Compound  Case  Functional  Remark  Result
amorphous oxide with a metal composition of In:Ga:Zn = 4:1:1  In atom (bonded to 6 O; 3.05 Å from the defect) at interstitial H (charge -1; as H on metal; nearest metals In at 1.8 Å, Zn at 2.1 Å, In at 2.6 Å, Zn at 2.8 Å and In at 3.0 Å)  LAK on r2SCAN geometries  such values missed their lab check, which had only other elements; a learned potential made the glass; usually not the lowest form at this charge  C_Q(¹¹⁵In) -160 MHz
low-density non-crystalline InGaZnO4 (mass density 4.75 g/cm³)  In atom (with a share of the trapped electrons; neighbours O at 2.03, 2.12 and 2.18 Å; nearest metal Ga at 2.83 Å; 3.03 Å from the defect) at interstitial H (charge -1; as a hydroxyl; nearest metals Ga at 2.6 Å, In at 2.9 Å, In at 3.0 Å, Ga at 3.8 Å and Zn at 3.8 Å)  LAK on r2SCAN geometries  such values missed their lab check, which had only other elements; a learned potential made the glass; metals trap two of the electrons, and in HSE06 such forms are almost never as stable as charge +1  C_Q(¹¹⁵In) -239 MHz; η (EFG) 0.84
amorphous oxide with a metal composition of In:Ga:Zn = 5:1:6  In atom (bonded to 6 O at 2.09 to 2.44 Å), defect-free, quenched sample 2  r²SCAN  such values missed their lab check, which had only other elements; a learned potential made the glass; the sign means little, as η is near 1  C_Q(¹¹⁵In) 221 MHz; η (EFG) 0.93
amorphous oxide with a metal composition of In:Ga:Zn = 10:1:1  In atom (bonded to 6 O at 2.11 to 2.23 Å), defect-free, quenched sample 3  HSE06 on r2SCAN geometries  such values missed their lab check, which had only other elements; a learned potential made the glass  C_Q(¹¹⁵In) 154 MHz
amorphous oxide with a metal composition of In:Ga:Zn = 2:2:1  In atom (bonded to 6 O at 2.03 to 2.42 Å), defect-free, quenched sample 8  r²SCAN  such values missed their lab check, which had only other elements; a learned potential made the glass  C_Q(¹¹⁵In) -319 MHz; η (EFG) 0.64
amorphous In-Ga-Zn oxide (In:Ga:Zn = 3:1:1)  In atom (bonded to 6 O at 2.11 to 2.47 Å), defect-free, quenched sample 3  r²SCAN  such values missed their lab check, which had only other elements; a learned potential made the glass  C_Q(¹¹⁵In) 323 MHz; η (EFG) 0.41
amorphous In-Zn oxide (In:Zn = 1:3)  In atom (bonded to 6 O at 2.15 to 2.26 Å), defect-free, quenched sample 3  LAK on r2SCAN geometries  such values missed their lab check, which had only other elements; a learned potential made the glass  C_Q(¹¹⁵In) 120 MHz
amorphous oxide with a metal composition of In:Ga:Zn = 1:1:2  In atom (bonded to 6 O; to 5 O without the defect; 3.14 Å from the defect) at interstitial H (charge -1; as a hydroxyl; nearest metals Ga at 2.3 Å, Zn at 2.4 Å, Zn at 2.5 Å, Ga at 2.6 Å and In at 2.8 Å)  HSE06 on r2SCAN geometries  such values missed their lab check, which had only other elements; a learned potential made the glass; metals trap two of the electrons, and in HSE06 such forms are almost never as stable as charge +1; includes a lasting rearrangement of the glass; the sign means little, as η is near 1  C_Q(¹¹⁵In) -160 MHz